Computed values

tetragonal Pd₂B (#140) / SevenNet-l3i5 (machine-learned potential) / formation energy: -0.13 eV per atom
trigonal Hf₂Ti₂As (#164) / r2SCAN / min. optical phonon freq. at Γ (imag. as negative): 78.28 cm^-1
hexagonal Hf₄InC₂As (#187) / HSE06 (remark: doubtful: it includes the strain energy of another functional's geometry) / formation energy: -0.95 eV per atom
rhombohedral Ag₂CaSnCl₆ (#146) / PBE0 / bulk modulus K: 30 GPa
orthorhombic La₂I₅Br (#38) / rVV10 / volume: 38.5 Å³/atom
orthorhombic FeF₄ (#65), -0.75% uniaxial deformation along [100] / MS0 (remark: not the ground state) / largest atomic spin magnetic moment: 3.292 Bohr magnetons
rhombohedral Zr₂Ir₃In₂ (#166) / vdW-DF-C09 (remark: doubtful: it includes the strain energy of another functional's geometry) / formation energy: -0.60 eV per atom
cubic TaPtCu₄ (#216) / EAM (force field) / polycrystalline longitudinal sound velocity: 4.464 km/s / polycrystalline shear wave velocity: 2.206 km/s / Θ_D (elastic): 315.3 K